Simulation summary

Q: What does rev-vdW-DF2 give for the reaction HCHO* → HCO* + H* on Ru(0001) precovered with 2.9 tmm per nm² (1.02 nm² cell, tmm: trimethylenemethane) (remark: this method missed its lab check on clean surfaces' barriers; an adsorbed state may be short-lived)?
A: The reverse activation energy relative to the separately adsorbed products is 0.45 eV.

Q: What does RPBE//rev-vdW-DF2 give for the decomposition of Al(CH₃)₃* to Al(CH₃)₂* + CH₃* on CH₂CHCH₂-covered Al/Ni-terminated NiAl(110) at 3.2 CH₂CHCH₂/nm² (slab area 0.94 × 10⁻¹⁴ cm² per cell) (remark: the saddle has no imaginary mode on a rigid slab)?
A: The reverse activation energy relative to the separately adsorbed products is 0.79 eV.

Q: What does rev-vdW-DF2 give for the elementary step SiH₂Cl₂* → SiH₂Cl* + Cl* on the Co/Si-terminated CoSi(100) surface precovered by 2.6 acac nm⁻² (1.56 nm² cell, acac: acetylacetonate) (remark: this method missed its lab check on clean surfaces' barriers; the barrier may be too low, as DFT didn't follow the whole path)?
A: The reverse activation energy relative to the separately adsorbed products is 1.41 eV and the TS energy vs. gas-phase reactant is 0.43 eV.

Task: estimate the RPBE//rev-vdW-DF2 result for the dissociation of adsorbed Si₃H₈ into adsorbed SiH₃SiHSiH₃ and H on CH₂CHCH₂-precovered Ni/Si-terminated NiSi(111) (1.7 CH₂CHCH₂/nm²) (slab area 1.16 × 10⁻¹⁴ cm² per cell) (remark: getting through the layer probably has a higher barrier).
Answer: reverse activation energy relative to the separately adsorbed products 1.54 eV and TS energy vs. gas-phase reactant 0.65 eV

Q: What does optB88-vdW//rev-vdW-DF2 give for the reaction SiF* → F* + Si* on Si-terminated tetragonal WSi2(112) precovered with 4.8 Cl per nm² (slab area 1.24 × 10⁻¹⁴ cm² per cell) (remark: the same calculation in rev-vdW-DF2 missed its lab check on clean surfaces' barriers; the surface itself rearranges; the layer rearranges into a higher form than its reference, and a lower one may exist)?
A: The reverse activation energy relative to the separately adsorbed products is 1.34 eV.

Q: What does rev-vdW-DF2 give for the surface reaction N₂H₄(ads) → 2 NH₂(ads) on Ir(111) with 1.9 preadsorbed Cp ligands per nm² (slab area 1.61 × 10⁻¹⁴ cm² per cell) (remark: this method missed its lab check on clean surfaces' barriers; the layer rearranges into a lower form than its reference; the layer has a lower arrangement that the search missed)?
A: The reverse activation energy relative to the separately adsorbed products is 1.29 eV.

Q: What does r2SCAN+rVV10//rev-vdW-DF2 give for dissociation of adsorbed CuI into Cu and I on the Al-terminated (001) surface of θ-CuAl₂ at a precoverage of 15.7 Al adatoms per nm² (slab area 1.46 × 10⁻¹⁴ cm² per cell) (remark: the same calculation in rev-vdW-DF2 missed its lab check on clean surfaces' barriers; the surface itself rearranges; an adsorbed state may be short-lived)?
A: The reverse activation energy relative to the separately adsorbed products is 0.14 eV.

Task: estimate the r2SCAN+rVV10//rev-vdW-DF2 result for the reaction AlCl* → Al* + Cl* on Al/Rh-terminated RhAl(110) precovered with 4.9 AlCl per nm² (slab area 1.01 × 10⁻¹⁴ cm² per cell) (remark: the same calculation in rev-vdW-DF2 missed its lab check on clean surfaces' barriers; an adsorbed state may be short-lived; the barrier may be too high, as the path starts above the reactants' lowest state).
Answer: reverse activation energy relative to the separately adsorbed products 0.49 eV

Q: What does optB88-vdW//rev-vdW-DF2 give for the reaction SiH2Cl2* → SiH2Cl* + Cl* on Ru/Si-terminated CsCl-type RuSi(110) precovered with 6.2 CO per nm² (0.97 nm² cell) (remark: the same calculation in rev-vdW-DF2 missed its lab check on clean surfaces' barriers; the surface itself rearranges)?
A: The reverse activation energy relative to the separately adsorbed products is 1.03 eV.

Task: estimate the RPBE//rev-vdW-DF2 result for the reaction SiHCl3* → SiHCl2* + Cl* on Si-terminated PtSi(011) (axes b < a < c) precovered with 3.8 CH2CHCH2 per nm² (slab area 1.58 × 10⁻¹⁴ cm² per cell) (remark: the barrier may be too high, as the path starts above the reactants' lowest state; the layer rearranges into a higher form than its reference, and a lower one may exist; DFT didn't follow the whole path).
Answer: reverse activation energy relative to the separately adsorbed products 2.78 eV and TS energy vs. gas-phase reactant 2.53 eV

Task: estimate the RPBE//rev-vdW-DF2 result for dissociation of adsorbed CO into C* and O* on Si-terminated NbSi₂(10-12) precovered with 13.7 Si atoms nm⁻² (slab area 1.53 × 10⁻¹⁴ cm² per cell) (remark: the layer has a lower arrangement that the search missed; the surface itself rearranges).
Answer: reverse activation energy relative to the separately adsorbed products 2.04 eV, TS energy vs. gas-phase reactant 0.44 eV and ETS(covered) − ETS(clean), both relative to the gas phase 0.03 eV

Q: What does rev-vdW-DF2 give for the reaction Si3H8* → SiH3SiH2SiH2* + H* on Si-terminated MnP-type RhSi(011) (axes b < a < c) precovered with 4.4 CH2CHCH2 per nm² (1.58 nm² cell) (remark: this method missed its lab check on clean surfaces' barriers; a bond is so stretched that an adsorbate may be little more than its pieces; the layer rearranges into a higher form than its reference, and a lower one may exist)?
A: The reverse activation energy relative to the separately adsorbed products is 2.94 eV.